r2SCAN+rVV10 predicts that H2 adsorbed on amorphous SiO2 with 4.1 OH per nm², carrying the product of O-H* + RuCpEt(CO)2 → O-Ru(C5H5)(CO)2* + C2H6 (A = 1.45 nm² per cell) (remark: one patch of a glass that a learned potential made; the precursor's own reaction is doubtful; the slab has a lower form) has an adsorption-induced change in cell dipole moment, positive with the positive end outward of 0.02 e Å, a shift in the adsorption energy due to zero-point vibrations of 0.07 eV and a ΔS_ads^harm at 250 °C, 1 bar of -81 J/(mol K).